Bi2SnSe4 in R-3m was studied in vdW-DF3-opt2, where its formation energy equals -0.4 eV/atom.
Na2Y2B2TeO10 in P2_1/c was studied in r²SCAN, where its density equals 4.32 g/cm³, its energy above competing phases equals -18 meV/atom and its cohesive energy equals 5.79 eV/atom. When it is measured, the density is 4.339 g/cm³ (calculated from X-ray cell, X-ray diffraction).
Within r2SCAN+rVV10, TlIn5Se7 in P2_1/m is found to have a net magnetic moment of 0.0 μB/atom.
Mg2Ni4C in I4/mmm was studied in r²SCAN, where its calculated band gap equals 0.0 eV.